Simulation summary

Cu5 Mg4 Zn1 in P4/mmm, V_Mg^{0} (8-fold site), 40-atom cell by r2SCAN+D3(BJ)-ATM -> density of states within about 0.4 eV of the Fermi level 0.289 states/eV per atom
A15 Nb3In, Ti_Nb, 1 in 24 by r²SCAN (remark: doubtful: the cells may differ in a second way, such as a distortion that only some of them made, so their differences needn't come from the stated change) -> density of states within about 0.4 eV of the Fermi level 1.170 states/eV per atom
V10Si6C in P-31m, neutral V vacancy (site 1 of 3), 34-atom cell, from the pure elements by PET-OMAD-S (machine-learned potential) -> defect formation energy 2.04 eV
I4 Ti1 Zr1, atomically thin sheet by N12 -> electron affinity 3.53 eV
Ba1 In1 Pt1 Zn1(11-20) slab in R3m, 4.5 Å film by vdW-DF3-opt2 -> density of states within about 0.2 eV of the Fermi level 0.758 states/eV per atom
Rb2 Sc1 Se4 Y1 in P2/m, Zr_Sc, 1 in 4 by r2SCAN+D3(BJ)-ATM -> net spin moment of the cell 1 μB, largest spin moment on one atom 0.501 μB
Ag1 In1 Se2(010) slab in Pna21, 8.5 Å film by HSEsol -> calculated smallest direct gap 1.873 eV; vs lab value: bulk Ag1 In1 Se2 (chalcopyrite, I-42d): band gap = 1.2 eV (direct)
Mg4IrPdIn2 in P-6m2, neutral Ir vacancy, 32-atom cell by SG4 -> density of states within about 0.4 eV of the Fermi level 0.421 states/eV per atom
Hf2ZrTiSe8 in C2/m by HSE12s -> calculated band gap 0.74 eV
Mg3 Rh4 V1(10-10) slab in R-3m, 5.0 Å film by HISS -> work function 3.85 eV
Cu1 Mg1 P1(10-10) slab in P-62m, 21.7 Å film by HSE -> electron affinity 2.71 eV
Ca2 In3 in Fdd2, Mg_In (site 1 of 2), 1 in 18 by HSE -> density of states within about 0.4 eV of the Fermi level 0.407 states/eV per atom
Cu1 Pd1 V3 in I4mm, v_Pd^{0}, 25-atom cell, from the pure elements by HSE (remark: doubtful: it includes the strain energy of another functional's geometry) -> defect formation energy 2.24 eV
Ba2 Ge2 Rh1 Ru1 in P-4m2 by HSE -> density of states within about 0.4 eV of the Fermi level 0.450 states/eV per atom
Ru3 Si2 Ta1(101) slab in P4/mmm, 11.1 Å film by HSE -> work function 4.17 eV
At1 Co1 O6 Pb1(11-20) slab in P312, 5.2 Å film by SOGGA -> ionization energy 5.45 eV
NiAs-type BaO in P63/mmc by HISS -> calculated widest gap near the Fermi level 4.484 eV, calculated gap between filled and empty levels 4.484 eV; vs lab value: BaO (NaCl structure, Fm-3m): band gap = 3.98 eV (2 K, direct, at X)
NbW2Mo4 in I4mm by r2SCAN+SOC -> density of states within about 0.2 eV of the Fermi level 0.388 states/eV per atom
Ca2Mg3Ir in P63/mmc, (10-10) surface, 10.2 Å film by mBEEF -> work function 3.02 eV
Au1 P1 Sr1(100) slab in Cmc21, 12.0 Å film by MS1 -> ionization energy 4.23 eV
ZrTiTe4 in C2/m, sheet, 1 layer by rev-vdW-DF2 (remark: doubtful: two programs disagree under rev-vdW-DF2) -> cleavage energy 0.41 J/m2
La3Cu3Bi4 in I-43d, Se substituting for Bi, 1 in 16 by r2SCAN+D3(BJ) (remark: doubtful) -> substitution energy -0.61 eV
S8 V5 in C2/m, Ta_V (site 2 of 3), 1 in 10 by r²SCAN (remark: doubtful: the cells may be in different spin or electronic states, so their differences needn't come from the stated change) -> change in volume per atom 5.393 %
Hf2 N6 Ti3 V1 in Pm by GGA-PBEsol -> density of states within about 0.4 eV of the Fermi level 0.476 states/eV per atom, spin polarisation near the Fermi level 13.04 %, largest spin moment on one atom 0.751 μB